BaSrTi2O6 (Amm2)
functional: TPSS
CBM effective mass: 0.61 m0

trigonal YAlO3 (P3m1, no. 156)
functional: LDA
CBM effective mass: 0.39 m0